DFT results

When Si0.5Ge0.5(100) with 13.1 O atoms per nm² adsorbed onto its 2×1 phase of doubly H-occupied dimers (one H on each atom) (1.23 nm^2 surface supercell) is calculated with r²SCAN+rVV10 (remark: a rebuilt layer, which a real surface needn't reach; one random arrangement of the alloy; this method missed its lab check on level shifts), the ΔE_vac vs. the unmodified surface (referenced to the potential deep in the slab) is 0.24 eV.
We ran transition-state theory on HSE06-D3(BJ)//r²SCAN+rVV10 on the etch step (*O)2SiF2 + CF2(g) → (*O)SiF2-CF2-*O (CF2 inserting into the Si-O back bond) on α-quartz SiO2(0001) with 9.7 × 10¹⁴ F atoms/cm² (supercell cross-section 1.44 nm²) (remark: r2SCAN+rVV10 missed its lab check on barriers) and found that its log10 of the rate of passage through the TS in s⁻¹ per free site from the gas-phase reactant at 1 Torr and 25 °C is -11.6, its log10 of the rate of passage through the TS in s⁻¹ per free site from the gas-phase reactant at 1 Torr and 250 °C is -6.4, its log10 of the rate of passage through the TS in s⁻¹ per free site from the gas-phase reactant at 1 Torr and 600 °C is -3.5, its log10(k/s⁻¹) for barrier crossing from the adsorbed state at 25 °C is -3.7 and its log10(k/s⁻¹) for barrier crossing from the adsorbed state at 250 °C is 2.4.
When the aqueous equilibrium [Ce(C2H3O2)(H2O)7]²⁺ ⇌ [Ce(C2H3O2)(OH)(H2O)5]⁺ + H2O + H⁺ (ligand, in any protonation state: acetate) is calculated with PBE0-D3(BJ)/SMD//B3LYP-D4 with 12 explicit outer waters (remark: the same calculation in ωB97M-V/SMD missed its lab check; the method's mean absolute error on like measurements is 2.2 log units), the negative base-10 logarithm of the acid dissociation constant at 25 °C is 3.4.
When Ir(P) Σ11 (113)/[1-10] symmetric tilt grain boundary, fcc Ir host with P at the boundary (most stable interstitial site, solute coverage of 1 atom per 0.86 nm²) is calculated with DFT (r2SCAN) (remark: this method missed its lab check), the segregation energy relative to a substitutional site in bulk Ir (negative = favorable segregation) is -0.41 eV.
When an O atom (bonded to 1 In, 1 Ga and 1 Zn; 2.79 Å from the defect) at an O vacancy (charge 0; the missing O was bonded to 2 In, 1 Ga and 1 Zn; nearest metals In at 1.7 Å, Zn at 1.9 Å, In at 2.5 Å, Ga at 2.6 Å and Zn at 3.5 Å) in amorphous multicomponent oxide with In, Ga and Zn cations in a mole ratio of 4:2:3 is calculated with HSE06 on r²SCAN geometries (remark: such values missed their lab check; a learned potential made the glass; it may ionize in a larger cell), the C_Q(¹⁷O) is 5.32 MHz.
When the C54 TiSi2(001)-on-C54 TiSi2(001) contact with 3.4 × 10¹⁴ atoms cm⁻² of interfacial chlorine (named from the bottom of the stack upward, close-packed rows mutually parallel, a and c taken as the shortest and longest axes) is calculated with DFT (PBEsol) (remark: the same calculation in r2SCAN missed its lab check; an idealized interface; the parted faces rebuild), the work of separation for the easiest cleavage plane is 2.43 J m⁻².
We ran r²SCAN+rVV10 on wurtzite GaN with B on 8.33% of the cation sites (stress-free, one quasi-random Ga44B4N48 cell) (remark: not checked against measurements) and found that its k_t² is 0.9 %.
When MoCl5 adsorbed on a full inhibitor layer of aniline (bound by aniline → C6H6N* + ½ H2; 2.6 per nm²), less one molecule per cell, on bare Mo(110) (1.54 nm² cell) is calculated with optB88-vdW//r²SCAN+rVV10 (remark: not checked against measurements), the non-dissociative adsorption energy (negative if bound) is -5.85 eV.
When the gas-phase dissociation NEt2 → NEt + C2H5 (parent molecule: diethylaminyl radical) is calculated with ωB97M-V//ωB97X-D3(BJ) (remark: not checked against measurements), the D_0 is 3.14 eV.
When Ge-doped 4H-SiC (P6₃mc, 1.0×10²¹ cm⁻³, 2.08% of Si sites substituted) (neutral dopants periodically arranged on hexagonal sites (4 C neighbors, symmetry 3m), undoped lattice constants from r2SCAN, SOC omitted) is calculated with DFT (r2SCAN) (remark: not checked against measurements; another form is close in energy, and other methods may prefer it), the root-mean-square matrix element for electron scattering by dopants, multiplied by the cell volume, at wavevector transfer 1.18 Å⁻¹ and 0.00 eV from the band edge is 10 eV Å³.
We ran HSE06-D3(BJ)//r²SCAN+rVV10 on the reaction AlMe3 → AlMe2* + Me* (dissociative adsorption) on unpassivated a-InGaZnO4 surface (slab area 1.16 nm² per cell) (remark: not checked against measurements; one patch of a glass that a learned potential made) and found that its reactant adsorption energy (negative if bound) is -2.44 eV, its ΔE_rxn (separated reactants → product) is -3.27 eV and its reaction energy (from the separated reactants to the product, at the best site found) is -4.03 eV.
We ran optB88-vdW//rev-vdW-DF2 on SiCl3CH2CHCH2* on Ni/Si-terminated NiSi(111) (remark: the same calculation in rev-vdW-DF2 missed its lab check) and found that its energy of adsorption (negative = exothermic) is -1.87 eV and its formation energy referenced to gas-phase CH4, SiH4, HCl and H2 is -1.56 eV.
We ran HSE06 on r²SCAN+rVV10 geometries on h-BN-like Al0.67Sc0.33N with 33.3% Ga substitution on the cation sublattice, layers constrained to be planar (no applied stress, one SQS realization with cell contents Sc16Al16Ga16N48) (remark: not checked against measurements) and found that its valence band top measured from that of the wurtzite phase, using anion alignment is 1.10 eV and its E_CBM − E_CBM(wurtzite), aligned at the anions is -0.27 eV.
We ran RPBE//r²SCAN+rVV10 on the reaction Al* + 3 F* + Sn(acac)2(g) → Al vacancy + AlF2(acac)(g) + SnF(acac)(g) at a top Al atom (originally bonded to 5 F) on α-AlF3(11-20) (1.39 nm² cell) (remark: r2SCAN+rVV10 missed its lab check on which materials etch) and found that its overall reaction energy, normalised to the number of atoms removed is 0.78 eV.
When the RhSi(102) surface [Pnma] (outer planes as cut: Rh/Rh/Si/Rh at depths of 0.0/0.5/1.1/1.4 Å, axes: 5.6 × 3.1 × 6.4 Å) is calculated with RPBE//rev-vdW-DF2 (remark: not checked against measurements), the vacuum work function is 4.12 eV.
When SiH2F* -> SiHF* + H* on IrSi(011) with Si termination, in the b < a < c setting is calculated with RPBE//rev-vdW-DF2 (remark: not checked against measurements), the surface reaction energy ΔE, each adsorbate in its own cell is -0.24 eV.